crystal  space group  functional  remark  net magnetization [μ_B/atom]
LiNiIr2  Imm2  r²SCAN  -  0.00
Ac4Pd5Bi  R-3m  GGA-PBE  -  0.00
Na-Mg-Cu-Ag compound NaMg₄CuAg₄  P4/m  r²SCAN  -  0.00
La-Au-Sn compound LaAu₂Sn₂  P4/nmm  r²SCAN  -  0.00
cadmium gallium aluminum telluride CdGaAlTe₄  C222₁  r2SCAN+rVV10  -  0.00
Cs₂U₃Ge₂O₁₃  R-3m  r2SCAN+U  the magnetic order is undecided  0.10
Al3BC3  P63  r²SCAN  -  0.00
Rb2KMgCl5  P4/mmm  r2SCAN+rVV10  -  0.00